DFT results

When Mg2NbPd3Sb3 (space group Cc, monoclinic) is calculated with r2SCAN, the electron effective mass along a direction 10° from [101] is 0.89 m₀, the electron effective mass along the b axis is 1.4 m₀ and the electron effective mass along a direction 10° from [10−1] is 1.9 m₀.